Relaxed structures from a DFT study of interstitial Na at the perfect basal screw dislocation in ZnO (P63mc)

They can include metastable forms and reference structures, such as a clean host or a free molecule. Learned potentials proposed many of the starting structures, and made any amorphous part.

The defect in the perfect supercell (NaO288Zn288, charge -1), relaxed in r2SCAN:
577
Lattice="16.8108 -15.6338 0 16.8108 15.6338 0 0 0 12.941" pbc="T T T"
Zn 14.927 -13.048 0.021
O 14.95 -11.07 0.004
O 20.558 -10.992 0.003
Zn 13.078 -10.438 0.006
Zn 18.671 -10.403 0.019
O 13.085 -8.462 0.002
O 18.678 -8.437 0.005
Zn 9.351 -7.839 -0.001
Zn 14.948 -7.824 0.012
Zn 20.547 -7.809 0.003
O 26.14 -5.854 0.002
O 14.953 -5.85 0.004
O 20.547 -5.836 0.002
Zn 7.49 -5.246 0.005
Zn 13.084 -5.226 0.001
Zn 18.678 -5.21 0.004
Zn 24.278 -5.211 0.003
O 7.5 -3.265 0.01
O 18.679 -3.235 0.001
O 24.274 -3.237 0.001
O 29.876 -3.244 0
Zn 9.369 -2.633 -0.001
Zn 14.952 -2.615 0
Zn 20.545 -2.605 0.002
Zn 26.141 -2.614 0.002
O 9.388 -0.654 0.003
O 14.954 -0.637 0
O 20.544 -0.628 0.001
Zn 7.54 -0.024 0.024
Zn 13.089 -0.013 -0.001
Zn 18.678 0 0
Zn 24.273 -0.002 0
Zn 29.897 -0.026 0.004
O 18.676 1.977 -0.001
O 24.276 1.976 0
O 29.881 1.954 0.007
Zn 20.542 2.608 -0.001
Zn 26.145 2.597 0.002
O 26.151 4.575 0.002
Zn 18.677 5.217 -0.001
Zn 24.284 5.206 0
O 18.677 7.197 -0.001
Zn 9.33 7.804 -0.001
Zn 13.061 10.411 0.002
Zn 18.667 10.492 0.018
Zn 14.934 13.012 0.008
Zn 3.792 2.718 0.085
O 18.65 12.517 0.058
Na 1.656 -0.519 0.401
O 15.877 -13.691 1.624
Zn 17.749 -13.092 1.611
O 12.145 -11.065 1.62
O 17.755 -11.106 1.611
Zn 15.887 -10.451 1.625
Zn 21.495 -10.395 1.646
O 10.281 -8.46 1.618
O 15.887 -8.473 1.62
O 21.48 -8.432 1.623
Zn 12.15 -7.837 1.621
Zn 17.744 -7.817 1.628
Zn 23.353 -7.816 1.617
O 12.155 -5.859 1.618
O 6.532 -5.846 1.613
O 17.749 -5.845 1.622
O 23.346 -5.843 1.619
Zn 10.288 -5.234 1.617
Zn 15.881 -5.217 1.622
Zn 21.479 -5.213 1.622
Zn 27.075 -5.224 1.619
O 10.293 -3.256 1.618
O 4.663 -3.217 1.585
O 15.883 -3.241 1.618
O 21.476 -3.237 1.619
O 27.07 -3.247 1.619
Zn 6.545 -2.623 1.608
Zn 12.159 -2.623 1.617
Zn 17.749 -2.607 1.619
Zn 23.342 -2.608 1.619
Zn 28.939 -2.623 1.623
O 6.528 -0.64 1.592
O 12.162 -0.645 1.619
O 17.749 -0.631 1.619
O 23.34 -0.631 1.617
O 28.934 -0.643 1.609
Zn 4.66 -0.005 1.554
Zn 10.302 -0.017 1.625
Zn 15.883 -0.005 1.616
Zn 21.475 0.001 1.617
Zn 27.067 -0.012 1.615
O 4.683 1.97 1.629
O 10.267 1.961 1.608
O 15.876 1.973 1.614
O 21.476 1.979 1.616
O 27.076 1.967 1.62
Zn 6.559 2.595 1.624
Zn 12.138 2.589 1.612
Zn 17.743 2.605 1.615
Zn 23.344 2.604 1.617
Zn 28.942 2.591 1.621
O 6.535 4.569 1.616
O 12.13 4.565 1.613
O 17.742 4.584 1.615
O 23.346 4.582 1.616
Zn 10.264 5.194 1.612
Zn 15.873 5.205 1.616
Zn 21.479 5.21 1.611
Zn 27.087 5.197 1.62
O 10.26 7.17 1.615
O 15.872 7.186 1.617
O 21.478 7.19 1.602
Zn 12.129 7.798 1.616
Zn 17.74 7.818 1.613
Zn 23.348 7.807 1.615
O 12.13 9.775 1.616
O 17.736 9.806 1.615
Zn 15.832 10.343 1.626
Zn 21.48 10.427 1.612
O 15.776 12.308 1.635
Zn 32.563 -0.035 1.717
Zn 17.637 12.871 1.776
O 17.428 14.769 2.12
O 18.679 -13.689 3.243
O 14.951 -11.08 3.241
O 20.546 -11.07 3.233
Zn 13.082 -10.445 3.239
Zn 18.672 -10.449 3.235
O 13.085 -8.467 3.236
O 18.678 -8.472 3.235
O 24.274 -8.459 3.235
Zn 9.344 -7.834 3.234
Zn 14.951 -7.838 3.238
Zn 20.538 -7.817 3.242
O 9.345 -5.855 3.231
O 14.954 -5.861 3.236
O 26.14 -5.855 3.236
O 20.545 -5.844 3.239
Zn 7.479 -5.229 3.228
Zn 13.087 -5.23 3.236
Zn 18.679 -5.212 3.24
Zn 24.277 -5.216 3.238
O 13.09 -3.253 3.233
O 29.841 -3.265 3.249
O 7.479 -3.249 3.22
O 18.68 -3.237 3.236
O 24.27 -3.24 3.237
Zn 3.727 -2.626 3.221
Zn 9.351 -2.629 3.227
Zn 14.953 -2.615 3.236
Zn 20.546 -2.606 3.237
Zn 26.139 -2.616 3.237
O 3.712 -0.637 3.175
O 9.341 -0.648 3.225
O 14.955 -0.637 3.235
O 20.546 -0.629 3.236
O 26.133 -0.637 3.233
Zn 7.474 -0.025 3.217
Zn 13.09 -0.013 3.235
Zn 18.681 0 3.234
Zn 24.268 -0.005 3.235
O 7.478 1.954 3.231
O 13.074 1.965 3.23
O 18.676 1.978 3.233
O 24.276 1.973 3.235
O 29.872 1.974 3.244
Zn 3.731 2.587 3.247
Zn 9.346 2.588 3.232
Zn 14.941 2.595 3.231
Zn 20.544 2.605 3.233
Zn 26.144 2.597 3.237
O 9.335 4.564 3.233
O 14.936 4.573 3.231
O 20.545 4.585 3.231
O 26.151 4.574 3.237
Zn 7.472 5.2 3.236
Zn 13.064 5.188 3.232
Zn 18.676 5.206 3.232
Zn 24.283 5.202 3.235
O 13.056 7.164 3.235
O 18.676 7.187 3.231
O 24.284 7.181 3.23
Zn 9.333 7.803 3.235
Zn 14.926 7.776 3.244
Zn 20.553 7.792 3.231
O 20.565 9.771 3.225
Zn 13.053 10.396 3.243
Zn 14.938 -13.058 3.252
O 31.609 -0.658 3.321
Zn 1.828 -0.035 3.344
Zn 29.782 -0.002 3.266
O 14.915 9.75 3.256
Zn 18.686 10.342 3.264
O 18.709 12.307 3.306
Zn 14.896 13.009 3.256
Zn 21.48 -10.43 4.85
O 6.544 -5.851 4.846
Zn 10.285 -5.233 4.847
O 10.286 -3.254 4.842
O 4.68 -3.245 4.833
Zn 6.549 -2.63 4.839
Zn 12.153 -2.625 4.847
O 6.535 -0.649 4.832
O 12.149 -0.646 4.847
Zn 4.669 -0.034 4.805
Zn 10.283 -0.022 4.839
Zn 15.887 -0.003 4.85
O 4.673 1.946 4.847
O 10.277 1.956 4.846
Zn 6.541 2.586 4.844
Zn 12.144 2.589 4.849
O 6.532 4.563 4.85
Zn 23.352 7.803 4.85
Zn 21.488 10.407 4.844
O 15.881 -13.694 4.863
Zn 17.739 -13.054 4.869
O 12.146 -11.062 4.86
O 17.75 -11.08 4.86
Zn 15.879 -10.445 4.859
O 10.28 -8.459 4.85
O 15.884 -8.47 4.855
O 21.476 -8.457 4.853
Zn 12.15 -7.839 4.853
Zn 17.749 -7.835 4.854
Zn 23.344 -7.824 4.852
O 12.152 -5.86 4.851
O 17.752 -5.858 4.854
O 23.343 -5.849 4.854
Zn 15.885 -5.225 4.853
Zn 21.479 -5.213 4.855
Zn 27.068 -5.228 4.857
O 27.053 -3.252 4.86
O 15.887 -3.248 4.851
O 21.476 -3.237 4.855
Zn 17.749 -2.607 4.853
Zn 23.343 -2.609 4.856
Zn 28.919 -2.625 4.864
O 17.752 -0.63 4.853
O 23.341 -0.631 4.856
O 28.882 -0.649 4.884
Zn 32.66 -0.051 4.86
Zn 21.476 -0.001 4.854
Zn 27.03 -0.006 4.867
O 15.876 1.975 4.851
O 21.475 1.977 4.852
O 27.074 1.972 4.859
Zn 17.745 2.601 4.852
Zn 23.344 2.599 4.853
Zn 28.942 2.596 4.867
O 12.135 4.565 4.854
O 17.744 4.58 4.853
O 23.349 4.576 4.852
Zn 10.269 5.194 4.851
Zn 15.869 5.183 4.855
Zn 21.481 5.198 4.853
Zn 27.087 5.197 4.855
O 10.26 7.17 4.854
O 15.864 7.159 4.859
O 21.484 7.176 4.851
Zn 12.129 7.794 4.855
Zn 17.731 7.773 4.859
O 17.724 9.748 4.867
O 12.12 9.77 4.861
Zn 15.862 10.393 4.857
O 15.863 12.37 4.857
Zn 17.731 13.001 4.87
O 0.9 -0.667 4.955
Zn 3.738 -2.637 6.449
Zn 7.485 -0.025 6.439
O 18.691 -13.664 6.507
Zn 14.949 -13.058 6.479
O 14.955 -11.08 6.48
O 20.549 -11.063 6.471
Zn 13.085 -10.443 6.476
Zn 18.677 -10.443 6.478
O 13.086 -8.466 6.471
O 18.679 -8.469 6.475
O 24.273 -8.459 6.47
Zn 9.346 -7.836 6.468
Zn 14.951 -7.835 6.471
Zn 20.542 -7.821 6.468
O 9.35 -5.858 6.465
O 14.954 -5.858 6.47
O 26.139 -5.855 6.477
O 20.546 -5.847 6.471
Zn 7.484 -5.233 6.461
Zn 13.087 -5.23 6.466
Zn 18.68 -5.213 6.468
Zn 24.275 -5.219 6.473
O 7.487 -3.252 6.452
O 13.09 -3.253 6.461
O 29.86 -3.258 6.475
O 18.68 -3.237 6.47
O 24.267 -3.242 6.476
Zn 9.357 -2.629 6.46
Zn 14.954 -2.615 6.465
Zn 20.545 -2.604 6.471
Zn 26.135 -2.617 6.48
O 3.751 -0.65 6.451
O 31.7 -0.659 6.477
O 9.349 -0.649 6.457
O 14.957 -0.638 6.465
O 20.546 -0.627 6.473
O 26.125 -0.639 6.491
Zn 1.898 -0.002 6.457
Zn 13.092 -0.013 6.457
Zn 18.679 0 6.472
Zn 24.262 -0.004 6.48
Zn 29.844 -0.018 6.474
O 7.477 1.953 6.459
O 13.074 1.964 6.468
O 18.675 1.978 6.472
O 24.273 1.974 6.474
O 29.888 1.962 6.478
Zn 3.748 2.6 6.451
Zn 9.346 2.589 6.461
Zn 14.942 2.593 6.472
Zn 20.544 2.601 6.472
Zn 26.141 2.597 6.477
O 9.333 4.565 6.469
O 14.936 4.57 6.477
O 20.547 4.58 6.473
O 26.151 4.574 6.473
Zn 7.471 5.2 6.464
Zn 13.067 5.193 6.472
Zn 18.677 5.198 6.475
Zn 24.283 5.2 6.47
O 13.062 7.17 6.474
O 18.679 7.178 6.48
O 24.287 7.178 6.467
Zn 9.332 7.803 6.472
Zn 14.929 7.793 6.472
Zn 20.549 7.798 6.467
O 14.925 9.77 6.475
O 20.554 9.778 6.462
Zn 13.057 10.399 6.474
Zn 18.679 10.375 6.466
O 18.694 12.35 6.469
Zn 14.915 12.998 6.468
O 0.85 -0.717 7.964
Zn 4.708 -0.013 8.042
O 15.897 -13.682 8.11
Zn 17.756 -13.056 8.126
O 12.146 -11.068 8.091
O 17.76 -11.09 8.111
Zn 15.886 -10.442 8.093
Zn 21.49 -10.412 8.072
O 10.282 -8.461 8.085
O 15.887 -8.467 8.09
O 21.478 -8.445 8.088
Zn 12.15 -7.836 8.086
Zn 17.745 -7.813 8.082
Zn 23.35 -7.821 8.088
O 6.542 -5.855 8.077
O 12.156 -5.859 8.085
O 17.749 -5.842 8.087
O 23.343 -5.847 8.091
Zn 10.289 -5.236 8.08
Zn 15.881 -5.215 8.085
Zn 21.479 -5.209 8.085
Zn 27.074 -5.225 8.092
O 10.297 -3.259 8.069
O 4.685 -3.241 8.072
O 15.883 -3.24 8.085
O 21.474 -3.234 8.089
O 27.073 -3.247 8.095
Zn 6.56 -2.635 8.07
Zn 12.162 -2.625 8.079
Zn 17.748 -2.607 8.087
Zn 23.341 -2.607 8.092
Zn 28.94 -2.622 8.096
O 6.56 -0.651 8.074
O 12.17 -0.647 8.076
O 17.749 -0.63 8.088
O 23.337 -0.63 8.098
O 28.94 -0.644 8.11
Zn 10.313 -0.015 8.054
Zn 15.882 -0.007 8.086
Zn 21.473 0.002 8.093
Zn 27.073 -0.013 8.099
Zn 32.622 -0.025 8.072
O 4.687 1.961 8.069
O 10.269 1.962 8.085
O 15.876 1.971 8.089
O 21.475 1.98 8.092
O 27.079 1.966 8.091
Zn 6.561 2.598 8.069
Zn 12.141 2.592 8.086
Zn 17.742 2.604 8.091
Zn 23.343 2.603 8.092
Zn 28.945 2.588 8.092
O 6.535 4.569 8.086
O 12.132 4.568 8.091
O 17.741 4.583 8.095
O 23.348 4.582 8.09
Zn 10.265 5.195 8.088
Zn 15.871 5.203 8.091
Zn 21.479 5.206 8.091
Zn 27.088 5.195 8.089
O 10.262 7.171 8.09
O 15.87 7.182 8.093
O 21.48 7.186 8.091
Zn 12.131 7.8 8.092
Zn 17.738 7.806 8.093
Zn 23.352 7.799 8.083
O 12.13 9.777 8.097
O 17.738 9.79 8.099
Zn 15.856 10.386 8.091
Zn 21.489 10.406 8.075
O 15.844 12.366 8.092
Zn 17.713 12.931 8.051
Zn 1.821 -0.139 9.446
Zn 7.575 -0.018 9.633
Zn 3.778 2.648 9.642
Zn 14.923 -13.041 9.704
O 14.948 -11.066 9.71
O 20.55 -11.044 9.701
Zn 13.075 -10.437 9.707
Zn 18.686 -10.39 9.7
O 13.084 -8.462 9.705
O 24.272 -8.464 9.709
O 18.683 -8.43 9.705
Zn 9.352 -7.841 9.705
Zn 14.946 -7.822 9.699
Zn 20.55 -7.798 9.7
O 9.359 -5.863 9.701
O 26.139 -5.854 9.709
O 14.953 -5.848 9.703
O 20.547 -5.829 9.706
Zn 7.492 -5.253 9.69
Zn 13.084 -5.226 9.703
Zn 18.677 -5.208 9.706
Zn 24.277 -5.212 9.706
O 7.508 -3.273 9.671
O 13.086 -3.249 9.701
O 18.677 -3.233 9.706
O 24.274 -3.237 9.708
O 29.881 -3.246 9.714
Zn 3.752 -2.632 9.679
Zn 9.376 -2.637 9.69
Zn 14.952 -2.614 9.704
Zn 20.544 -2.605 9.707
Zn 26.141 -2.613 9.71
O 9.412 -0.659 9.68
O 3.75 -0.614 9.694
O 14.954 -0.637 9.704
O 20.542 -0.628 9.709
O 26.142 -0.636 9.716
O 31.766 -0.638 9.731
Zn 13.088 -0.014 9.7
Zn 18.677 0 9.707
Zn 24.276 -0.002 9.711
Zn 29.886 -0.022 9.72
O 7.455 1.953 9.706
O 13.073 1.964 9.703
O 18.676 1.978 9.707
O 24.278 1.976 9.709
O 29.881 1.958 9.709
Zn 9.338 2.59 9.703
Zn 14.94 2.598 9.706
Zn 20.541 2.611 9.709
Zn 26.147 2.596 9.71
O 9.327 4.563 9.707
O 14.937 4.576 9.709
O 20.543 4.59 9.71
O 26.152 4.574 9.708
Zn 7.464 5.195 9.709
Zn 13.069 5.198 9.707
Zn 18.675 5.219 9.711
Zn 24.285 5.204 9.708
O 13.069 7.176 9.709
O 18.676 7.201 9.716
O 24.287 7.185 9.706
Zn 9.331 7.803 9.706
Zn 14.935 7.806 9.712
Zn 20.546 7.819 9.704
O 14.936 9.786 9.722
O 20.548 9.805 9.7
Zn 13.065 10.408 9.712
Zn 18.678 10.418 9.709
O 18.686 12.415 9.698
Zn 14.934 13.015 9.714
O 18.733 -13.745 9.802
O 1.042 -0.56 11.219
Zn 4.966 -0.14 11.212
O 15.862 -13.661 11.33
Zn 17.648 -12.922 11.333
O 12.149 -11.069 11.328
O 17.741 -10.996 11.32
Zn 15.848 -10.401 11.328
Zn 21.486 -10.389 11.312
O 10.285 -8.463 11.323
O 15.877 -8.436 11.325
O 21.478 -8.429 11.32
Zn 12.153 -7.834 11.325
Zn 17.745 -7.811 11.326
Zn 23.351 -7.809 11.322
O 12.156 -5.857 11.322
O 6.543 -5.838 11.319
O 17.749 -5.838 11.325
O 23.345 -5.838 11.325
Zn 10.289 -5.235 11.32
Zn 15.879 -5.218 11.325
Zn 21.479 -5.206 11.326
Zn 27.072 -5.224 11.325
O 10.29 -3.256 11.317
O 4.698 -3.217 11.303
O 15.881 -3.242 11.322
O 21.476 -3.231 11.325
O 27.073 -3.246 11.326
Zn 6.61 -2.7 11.308
Zn 12.158 -2.623 11.32
Zn 17.746 -2.608 11.324
Zn 23.343 -2.605 11.325
Zn 28.938 -2.62 11.327
O 6.745 -0.712 11.287
O 12.166 -0.646 11.32
O 17.747 -0.63 11.324
O 23.341 -0.629 11.326
O 28.95 -0.642 11.334
Zn 10.303 -0.023 11.317
Zn 15.881 -0.004 11.322
Zn 21.475 0.001 11.325
Zn 27.082 -0.01 11.329
Zn 32.741 -0.004 11.325
O 4.575 1.885 11.324
O 10.266 1.956 11.318
O 15.876 1.974 11.322
O 21.476 1.979 11.323
O 27.082 1.968 11.327
Zn 6.514 2.572 11.318
Zn 12.138 2.589 11.319
Zn 17.742 2.605 11.324
Zn 23.342 2.607 11.325
Zn 28.949 2.587 11.33
O 6.513 4.539 11.32
O 12.131 4.566 11.321
O 17.743 4.583 11.325
O 23.344 4.586 11.324
Zn 10.267 5.196 11.322
Zn 15.877 5.207 11.323
Zn 21.478 5.221 11.326
Zn 27.09 5.193 11.326
O 10.263 7.172 11.323
O 15.884 7.186 11.322
O 21.478 7.203 11.327
Zn 12.13 7.804 11.324
Zn 17.742 7.84 11.332
Zn 23.351 7.81 11.322
O 12.127 9.781 11.326
O 17.752 9.829 11.343
Zn 15.872 10.429 11.33
Zn 21.487 10.419 11.318
O 15.9 12.418 11.33
Zn 17.756 13.053 11.306
Zn 2.681 0.743 11.572
O 3.805 -0.565 12.774
O 18.725 -13.638 12.882
O 24.271 -8.464 12.937
O 9.355 -5.86 12.939
O 13.086 -3.249 12.939
Zn 3.754 -2.585 12.906
O 26.138 -0.637 12.939
O 31.786 -0.636 12.939
O 7.452 1.951 12.926
O 13.074 1.965 12.936
Zn 9.334 2.587 12.932
Zn 14.941 2.6 12.938
O 9.324 4.562 12.935
O 14.938 4.578 12.939
O 20.542 4.586 12.938
Zn 7.461 5.196 12.932
Zn 13.067 5.193 12.938
O 13.063 7.17 12.939
O 24.287 7.186 12.938
Zn 14.93 7.792 12.934
Zn 20.537 7.842 12.939
O 14.925 9.769 12.923
O 20.526 9.831 12.933
